First-principles data

trigonal PtAuGa₂ in P3̄m1, No. 164, Ag atom occupying an Au lattice site, sublattice concentration 1/9 by PBEsol -> average DOS within approximately ±0.4 eV of the Fermi level 0.358 states/eV per atom
tetragonal Hf₃RuZn₂ in P4/mmm, No. 123, (110) facet, slab thickness = 6.9 Å by r2SCAN+SOC -> workfunction 4.34 eV